| formula | space group | method | computed energy band gap [eV] |
|---|---|---|---|
| C4Cl6 | R-3 | hybrid DFT (HSE06) | 5.6 |
| Cs1 O4 Sr1 Ta1 | P2₁2₁2₁ | DFT (r2SCAN) | 5.2 |